Simulation summary

PBEsol ΔSCF on r2SCAN+rVV10 geometries run on amorphous InGaZnO4 with 6.9 OH per nm², C atom (bonded to 3 H and Si; one of 2 alike) of intact adsorbed SiMe2(NMe2)2, coverage 0.86 per nm² (remark: not checked against measurements; one small patch, and a learned potential made the glass; the surface is metastable, as it has a lower form; a bond of the surface opens) finished: ΔBE(C 1s) relative to C bonded to 3 H and 1 Si in Me2Si(NMe2)2(g) = -0.53 eV
r2SCAN+rVV10 run on hydroxylated monoclinic HfO2(001), with 7.6 bridging OH per nm², after replacing 5.7 OH per nm² by Cl, 1.05 nm² cell (remark: from a provisional projection) finished: ICOHP(Cl-Hf), mean for added Cl bonded to 2 Hf = -3.40 eV, average covalent bond order ICOBI between Cl and Hf for newly added Cl bonded to 2 Hf = 0.50
PBE0-D3(BJ)//ωB97X-D3(BJ) run on gas-phase dissociative electron attachment e⁻ + SnHEt2 → SnEt2⁻ + H (remark: not checked against measurements) finished: thermochemical threshold E_th(0 K) = 1.12 eV
r2SCAN-D4//PBE0-D3(BJ) run on the gas-phase reaction As(NMe2)3 → AsH(NMe2)2 + MeN=CH2 (remark: not checked against measurements) finished: ΔH_298K for the reaction = 103.4 kJ/mol
r2SCAN run on polar orthorhombic (Pca21) ZrO₂ with Ce on 6.25% of the cation sites, (001)-oriented film at +3% biaxial strain, single Zr₃₀Ce₂O₆₄ special quasirandom structure (remark: not checked against measurements) finished: unit-cell parameter a = 5.464 Å, unit-cell edge b = 5.251 Å, c = 5.047 Å
LAK + Boltzmann transport with a constant relaxation time run on PtHg₂ [P4/mmm, #123], relaxed using the r2SCAN functional (remark: the same calculation in r2SCAN missed its lab check on Hall coefficients for a constant mean free path; the lattice has imaginary phonons at 295 K in one or more functionals; the mean Hall coefficient's sign depends on the scattering that is assumed) finished: 295 K ordinary Hall coeff. (low field, B along a, − for electrons, + for holes) = -1.20 ×10⁻¹⁰ m³/C, 295 K low-field ordinary Hall coefficient (B along c, electrons negative, holes positive) = 0.223 ×10⁻¹⁰ m³/C, orientationally averaged weak-field ordinary Hall coefficient at 295 K = -0.722 ×10⁻¹⁰ m³/C
r2SCAN run on wurtzite AlN with Zn on 25% of the cation sites and Ta on 12.5% of the cation sites, stress-free, one quasi-random Al30Zn12Ta6N48 cell, single domain (remark: not checked against measurements) finished: elastic constant C11 = 317 GPa, elastic constant C12 = 132 GPa, elastic constant C13 = 110 GPa, elastic constant C33 = 282 GPa, elastic constant C44 = 90 GPa
r2SCAN + one-dimensional multiphonon theory with HSE06 coupling run on α-quartz SiO2 [P3221], interstitial H, net spin 0 μB at charge +1 and 1 μB at charge 0 (remark: a lower electronic state was found; one charge is never the lowest (negative U); one vibration describes it poorly; from an extrapolated curve; other routes probably dominate; such values missed their lab check badly, and real capture can be far faster) finished: electron-capture cross section of the +1 charge state at 300 K, direct multiphonon process = 1.9e-19 cm²